First-principles data

According to r2SCAN, Ba2Ca2ZnCu (space group Amm2) has a density of states within about 0.2 eV of the Fermi level of 0.966 states/eV per atom.
According to TM, Ta4InGa (space group C2/m) (remark: doubtful: the average over energy may be far from the value at the Fermi level itself, and can even change the other way) has a density of states within about 0.2 eV of the Fermi level of 0.814 states/eV per atom.
According to r2SCAN, Pd2Pb (space group P63/mmc) (+2% biaxial strain in the (0001) plane) (remark: doubtful: the average over energy may be far from the value at the Fermi level itself, and can even change the other way) has a density of states within about 0.2 eV of the Fermi level of 0.478 states/eV per atom.
At the OFR2 level, InHfTi2N4 (space group P2/m) shows a density of states within about 0.2 eV of the Fermi level of 0.485 states/eV per atom.
At the r2SCAN level, GaIn3N2Sb2 (space group Pm) (remark: doubtful: the average over energy may be far from the value at the Fermi level itself, and can even change the other way) shows a density of states within about 0.2 eV of the Fermi level of 0.280 states/eV per atom.
According to optB88-vdW, Pb2Sn2MgSe5 (space group R3m) (on the lattice of Pb2Sn2MgS5) has a density of states within about 0.2 eV of the Fermi level of 0.025 states/eV per atom.
According to PBEsol, δ′-niobium nitride (at 1.5 GPa) has a density of states within about 0.2 eV of the Fermi level of 0.315 states/eV per atom and a mean Fermi velocity of 4.316 10⁵ m/s.
At the vdW-DF3-opt2 level, GaB3N3P (space group Amm2) shows a density of states within about 0.2 eV of the Fermi level of 0.317 states/eV per atom.